Computed values

| Crystal | Symmetry | Method | Energy of mixing from Rb2CdCl2Br2 and K2CdCl2Br2 in the I4/mmm structure [meV/atom] |
|---|---|---|---|
| Br4Cd2Cl4KRb3 | Amm2 | HSE06 | 0.704 |